{"formula": "reaction of [Ti(OH)4(H2O)2] with C7H6O3 in water to give [Ti(C7H4O3)(OH)2(H2O)2] and 2 H2O", "case": "ligand, in any protonation state: salicylate", "xc": "ωB97M-V/SMD//B3LYP-D4 with no outer waters", "remark": "not checked against measurements, and ωB97M-V/SMD's mean absolute error on binding constants is 8.1 log units", "logarithmic equilibrium constant log K at 25 °C": 7.2, "standard reaction Gibbs energy at 25 °C [kJ mol⁻¹]": -40.8}
{"formula": "substitution step from [Si(H2SiO4)(OH)3]⁻ to [Si(H2SiO4)(H3SiO4)(OH)2]⁻ in water (H4SiO4 consumed, H2O released)", "case": "ligand, in any protonation state: silicate", "xc": "r2SCAN-D4/SMD//B3LYP-D4 with 12 explicit outer waters", "remark": "not checked against measurements, and ωB97M-V/SMD's mean absolute error on binding constants is 1.8 log units", "logarithmic equilibrium constant log K at 25 °C": 2.9}
{"formula": "substitution step from [Sb(OH)4]⁻ to [Sb(C2H3O2)(OH)3]⁻ in water (C2H4O2 consumed, H2O released)", "case": "ligand, in any protonation state: acetate", "xc": "r2SCAN-D4/SMD//B3LYP-D4 with no outer waters", "remark": "not checked against measurements, and ωB97M-V/SMD's mean absolute error on binding constants is 8.1 log units", "logarithmic equilibrium constant log K at 25 °C": 7.8}
{"formula": "the aqueous equilibrium [Hf(OH)4(H2O)2] + NH2OH ⇌ [Hf(NH2O)(OH)3(H2O)2] + H2O", "case": "ligand, in any protonation state: hydroxylamine", "xc": "ωB97M-V/SMD//B3LYP-D4 with no outer waters", "remark": "not checked against measurements, and ωB97M-V/SMD's mean absolute error on binding constants is 8.1 log units", "logarithmic equilibrium constant log K at 25 °C": 2.4, "standard reaction Gibbs energy at 25 °C [kJ mol⁻¹]": -13.9}
{"formula": "the aqueous equilibrium [SnCl(OH)5]²⁻ + Cl⁻ + H⁺ ⇌ [SnCl2(OH)4]²⁻ + H2O", "xc": "r2SCAN-D4/SMD//B3LYP-D4 with 12 explicit outer waters", "remark": "not checked against measurements, and ωB97M-V/SMD's mean absolute error on binding constants is 1.8 log units", "logarithmic equilibrium constant log K at 25 °C": 1.3}
{"formula": "formation of [PtCl4(OH)2]²⁻ from [PtCl3(OH)3]²⁻, Cl⁻ and H⁺ in aqueous solution with release of H2O", "xc": "LC-ωPBE-D3(BJ)/SMD//B3LYP-D4 with no outer waters and a literature proton hydration energy", "remark": "not checked against measurements, and ωB97M-V/SMD's mean absolute error on binding constants is 8.1 log units", "logarithmic equilibrium constant log K at 25 °C": 15.4}
{"formula": "substitution step from [NbO(OH)4(H2O)]⁻ to [NbO(C2H3O2)(OH)3(H2O)]⁻ in water (C2H4O2 consumed, H2O released)", "case": "ligand, in any protonation state: acetate", "xc": "LC-ωPBE-D3(BJ)/SMD//B3LYP-D4 with no outer waters", "remark": "not checked against measurements, and ωB97M-V/SMD's mean absolute error on binding constants is 8.1 log units", "logarithmic equilibrium constant log K at 25 °C": 5.4}
{"formula": "reaction of [WO2(OH)2(H2O)2] with C2H2O4 in water to give [WO(C2O4)(OH)2(H2O)] and 2 H2O", "case": "ligand, in any protonation state: oxalate", "xc": "r2SCAN-D4/SMD//B3LYP-D4 with 12 explicit outer waters", "remark": "not checked against measurements, and ωB97M-V/SMD's mean absolute error on binding constants is 1.8 log units; a species often fell apart among outer waters", "logarithmic equilibrium constant log K at 25 °C": 4.5}